Computed values

Formula, Case, Functional, Remark, Result
"Pt at the Cu/TaN coincidence phase boundary, (111) plane of Cu against the Ta-terminated (0001) plane of WC-type TaN", "Cu-site substitutional solute 1.1 Å off the interface plane, 1 solute per 0.66 nm², 4:3 surface-cell ratio, 30° in-plane rotation, TaN under -0.6% and -0.6% strain", DFT (r2SCAN), "not checked against measurements; an idealized interface, with no sites tried inside the TaN", segregation energy from a substitutional site in bulk Cu (negative if bound) 0.01 eV
selenium at the coincidence-lattice interface of copper (111) with the nitrogen-terminated (111) face of TiN, "Cu-site substitutional solute 0.8 Å off the interface plane, 1 solute per 0.66 nm², 4:3 surface-cell ratio, 30° in-plane rotation, TiN under -2.4% and -2.4% strain", DFT (r2SCAN), "not checked against measurements; an idealized interface, with no sites tried inside the TiN", segregation energy from a substitutional site in bulk Cu (negative if bound) 0.31 eV
Ni at the fcc Cu Σ19(331)[11̄0] symmetric tilt grain boundary, "solute on the Cu site 1.8 Å away from the interface plane, boundary area of 1.11 nm² per solute atom", DFT (r2SCAN), this method missed its lab check, segregation energy from a substitutional site in bulk Cu (negative if bound) 0.06 eV
Ar at the coincidence-site interface formed by joining Cu(111) to Ru(0001), "solute coverage 1 atom per 0.72 nm², 13:12 coincidence cell, 16.1° rotation, Ru strained -2.7% and -2.7%", RPBE, "not checked against measurements; an idealized interface, with no sites tried inside the Ru", segregation energy from a substitutional site in bulk Cu (negative if bound) (most stable site) -0.48 eV
Pt at the Cu(111)/3C-SiC(111) coincidence interface with Si-terminated SiC, "areal solute density 1/0.72 nm⁻², commensurate 13:9 surface cells, θ = 13.9°, ε(SiC) = -1.4%, -1.4%", RPBE, "not checked against measurements; an idealized interface, with no sites tried inside the SiC", segregation energy from a substitutional site in bulk Cu (negative if bound) (most stable site) -0.49 eV